An O atom (bonded to 4 Zn at 1.90 to 2.06 Å) in gallium zinc oxide (amorphous, 1 Ga per 5 Zn) (no defects, quench #5) was studied in r²SCAN (remark: such values missed their lab check; a learned potential made the glass), where its ¹⁷O NMR quadrupolar coupling parameter C_Q equals 2.95 MHz and its η (EFG) equals 0.44. Within r²SCAN, interstitial C diffusion in Ta2N [#162] (at the energy minimum C displaces one N atom and sits on its lattice site) (remark: not checked against measurements; the lowest interstitial has a host atom off its site, which may take a high barrier to reach; in the undisturbed crystal it would dissolve less, bind to vacancies more strongly and perhaps move faster; reaching this path from the most stable site may cost more) is found to have a 3D migration energy barrier Em without zero-point correction of 3.77 eV and a zero-point-corrected energy barrier to three-dimensional migration of 3.73 eV. Within HSE06+rVV10 on r2SCAN+rVV10 geometries, Ca/1T-HfS2 monolayer with one upper-face S monovacancy (one Ca atom, no substrate) (remark: not checked against measurements; assumes that the spin changes freely) is found to have a penetration barrier from above, relative to the landing site of 3.25 eV and a through-sheet diffusion barrier from below, starting at the landing site of 2.68 eV. The band of the O-H stretch of OH bonded to two Al (3 modes per cell) at the reacting site after the step O-H* + (O)2MoF4* → (O)3MoF3* + HF (earlier: MoF6 binds at O-H and loses F as HF, then the grafted group loses F as HF to another O-H) on hydroxyl-terminated α-Al2O3(0001) (15.3 μ-OH/nm²) (cell covering 1.4 square nanometres) was studied in rev-vdW-DF2 (remark: not checked against measurements; the product may have lower forms), where its surface-normal component of the infrared intensity per cell equals 35 km/mol. Within r2SCAN+rVV10, Re single atom on free-standing 1H-phase MoS2 monolayer with one Nb dopant occupying one Mo site (as adsorbed) is found to have a Bader effective charge of Re, positive for electron loss of 0.70 e, an atomic moment of rhenium by Hirshfeld analysis of 2.67 μ_B, a total spin moment of the cell of 4 μ_B, a minimum Re–S separation of 2.26 Å and a minimum Re–Nb separation of 2.85 Å. SiH2N(C(CH3)(NCH3))(CH3) adsorbed on Ni/Si-terminated NiSi(010) (axes b < a < c) was studied in rev-vdW-DF2 (remark: this method missed its lab check), where its formation energy referenced to gas-phase CH4, NH3, SiH4 and H2 equals 1.74 eV. Within r2SCAN+rVV10, the reaction 1/2 O2(g) → O(surface) on Ge(110), with one H on each top Ge atom, after adsorbing 4.4 O per nm² (1.36 nm² cell) (remark: this method missed its lab check on metals) is found to have an average ΔE of reaction over the coverage range from zero to the present coverage of -2.77 eV and an average reaction energy from 1.5 per nm² to this coverage of -2.83 eV. Within LAK ΔSCF on r2SCAN geometries, an O atom (neighbours In at 2.12 Å (which has 5 O), In at 2.15 Å (6 O), In at 2.21 Å (3 O); 3.06 Å from the defect) at an O vacancy with one H 2.1 Å away (charge -1; as H on metal; the missing O was bonded to 2 In and 2 Zn; the metals nearest to the vacant site are In at 1.4 Å, Zn at 2.2 Å, Zn at 2.6 Å, Zn at 2.7 Å and In at 2.7 Å) in amorphous mixed oxide of indium, gallium and zinc in the atomic proportions 5:1:6 (remark: not checked against measurements; a learned potential made the glass; the structure isn't a minimum in HSE06; it may ionize in a larger cell; metals trap two of the electrons, and in HSE06 such forms are almost never as stable as charge +1; without the cell's charged background, about 0.2 eV higher per unit of positive charge) is found to have an O 1s chemical shift in binding energy, referenced to the average of all O sites in the defect-free film of -0.68 eV.